Calculated properties

Within DFT-PBEsol, HfZr2GeO8 [Cmm2] is found to have an energy of formation of -3.0 eV per atom. Within DFT (r2SCAN), magnesium dibromide (MgBr$_{2}$) [I$\bar{4}$2d] (lattice parameters set to MgCl$_{2}$ values) (remark: doubtful: it relaxed to a cell whose proportions differ from the given one's by over 8%) is found to have a static permittivity of 5. Hg$_{2}$OS [Cm] was studied in SOGGA, where its theoretical band gap equals 0.0 eV. Within rigid-ion Morse (force field), ZnSr$_{2}$O$_{3}$ [Pnma] is found to have a volume of 15 Å³ per atom. Within DFT-PBEsol, LaPd2Al [P63/mmc] is found to have a bulk modulus of 94 GPa. Within DFT-PBEsol, Ca4NPTe [Cmcm] (on the lattice of Ca4NAsTe) (remark: doubtful) is found to have a mean electronic relative permittivity of 8.004 and a long-wavelength refractive index (mean over directions) of 2.829. ZnCdMg$_{2}$Te$_{4}$ [P$\bar{4}$m2] ((110) biaxial strain, ε = +1%) was studied in DFT (r2SCAN), where its theoretical smallest direct gap equals 1.958 eV. Within PET-OMat-S (machine-learned potential), NiHfSi$_{4}$ [C2/m] is found to have a volume of 16 Å³ per atom. In$_{2}$ZnGeO$_{6}$ [P$\bar{3}$m1] was studied in DFT (LDA), where its lowest optical phonon at the zone centre (negative if imaginary) equals 13.00 cm⁻¹. Within hybrid DFT (HSE06), LaIrPoO6 [P312] is found to have a lowest optical phonon at the zone centre (negative if imaginary) of 104.4 cm⁻¹. Ag$_{2}$CdMg [Fm$\bar{3}$m] was studied in N12-SX, where its theoretical band gap equals 0.0 eV. Within DFT (r2SCAN), Cu$_{5}$Ag [R32] (lattice parameters set to RhCu$_{5}$ values) is found to have a mean distance to the nearest neighbour of 2.530 Å and a mean distance from the Ag site to its 12 nearest neighbours of 2.573 Å.